Computed values

Q: What does hybrid DFT (HSE06) give for Pt₂Cu₃ (P4/mmm)?
A: The mean density of states in a window of roughly ±0.4 eV centred on EF is 0.388 states/eV per atom, the VRH shear modulus G is 53.11 GPa, the E_VRH is 144.8 GPa, the elastic constant C11 is 277.0 GPa, the elastic constant C12 is 124.0 GPa and the elastic constant C13 is 164.7 GPa.

Q: What does HSE12s give for a neutral N vacancy (site 1 of 7) in Zr4Mo4CN7 (Pm) (32-atom cell)?
A: The mean density of states in a window of roughly ±0.4 eV centred on EF is 0.303 states/eV per atom.